{"compound": "the reaction MoHO2Cl* + H* → MoO2Cl* + H2* on Mo(110)", "method": "optB88-vdW//rev-vdW-DF2", "remark": "this method puts whole depositions too far uphill", "ΔE_rxn (species adsorbed separately) [eV]": 0.76}
{"compound": "polar orthorhombic (Pca21) HfO2 with Bi on 6.25% of the cation sites and compensating vacancies on 1.56% of the O sites", "system": "stress-free, one quasi-random Hf30Bi2O63 cell, single domain, axis 1 the long one and 3 along the polarization as counted from fluorite", "method": "LDA", "remark": "not checked against measurements", "piezoelectric modulus e33 [C/m²]": -1.40, "piezoelectric modulus e31 [C/m²]": -1.40, "piezoelectric modulus e32 [C/m²]": -1.43, "piezoelectric modulus e15 [C/m²]": -0.21, "piezoelectric modulus e24 [C/m²]": 0.66}
{"compound": "zinc blende indium arsenide", "space_group": "F-43m, #216", "system": "silicon at the indium position, defects of charge +1 at 1 × 10²⁰ cm⁻³, no scattering by free electrons or holes", "method": "HSE06 (partly with r2SCAN force constants) + T-matrix and Boltzmann transport", "remark": "the same calculation in r2SCAN missed its lab check on dopants that give free carriers", "avg. phonon-defect scattering rate (ΔM only, f = 0.5 THz) [ns⁻¹]": 0.030, "avg. phonon-defect scattering rate (ΔM only, f = 1 THz) [ns⁻¹]": 0.61, "avg. phonon-defect scattering rate (ΔM only, f = 1.5 THz) [ns⁻¹]": 5.8, "avg. phonon-defect scattering rate (ΔM only, f = 2 THz) [ns⁻¹]": 37}
{"compound": "copper", "space_group": "Fm-3m, #225", "system": "substitutional P (Cu site) at the 1/2⟨110⟩ dislocation of 60° character, b = 1/2⟨110⟩, line direction ⟨110⟩, slip plane (111), defect spacing of 7.6 Å along the line", "method": "r2SCAN on PBEsol geometries", "remark": "this method missed its lab check", "binding energy to the dislocation (positive = attractive) [eV]": 0.28}
{"compound": "*AlHI → *AlI + *H on the Al/Sc-terminated Al3Sc(111) facet", "method": "r2SCAN+rVV10//rev-vdW-DF2", "remark": "the same calculation in rev-vdW-DF2 missed its lab check; no saddle, as the path falls straight to the products", "forward barrier on the proposed reaction coordinate, measured from the adsorbed reactant [eV]": 0.32}
{"compound": "amorphous In-Ga-Zn-O (In:Ga:Zn = 3:2:1)", "system": "In atom (neighbours O at 2.05, 2.05, 2.10, 2.10 and 2.50 Å; nearest metal Ga at 3.00 Å; 3.97 Å from the defect) at an O vacancy (charge +1; the missing O was bonded to 3 In and 1 Ga; nearest metals Ga at 1.5 Å, In at 1.9 Å, In at 2.3 Å, In at 2.9 Å and Ga at 3.7 Å)", "method": "LAK on r2SCAN geometries", "remark": "a learned potential made the glass; this form is never the stable one in HSE06", "s-projected atomic spin population (PAW sphere) [electrons]": 0.003, "p spin population ρp inside the atom's PAW sphere [electrons]": 0.003, "local d spin magnetization in the PAW sphere [electrons]": 0.001}
{"compound": "a-Si3N4 surface bearing 4.3 NH2 groups and 4.3 NH groups per nm²", "system": "reaction [C4H7O2]* + HfCp(NMe2)3 → NMe2* + [C4H7O2]Hf(C5H5)(NMe2)2 (HfCp(NMe2)3 = (cyclopentadienyl)tris(dimethylamido)hafnium) at a full inhibitor layer of butanoic acid (bound by nPrCOOH + NH2* → C4H7O2* + NH3; 4.3 per nm²), lateral cell area 1.16 nm², under 10 Pa of gas", "method": "transition-state theory on r2SCAN+rVV10", "remark": "not checked against measurements; from a constrained structure, not a true saddle; its edge-sharing tetrahedra may be unusually reactive; one patch of a glass that a learned potential made; the slab has a lower form; with estimated vibrations", "log10 of the pre-exponential factor for the reaction from the adsorbed state in s⁻¹ at 250 °C": 11.0, "log10(k/s⁻¹) from the adsorbed state at 250 °C": -53.3}
{"compound": "beta-LiPb", "space_group": "Pm-3m, #221", "experimental value": "a = 3.52 Å (CsCl type)", "method": "RPBE", "remark": "the lattice has imaginary phonons at 295 K in one or more functionals", "a-axis length [Å]": 3.622}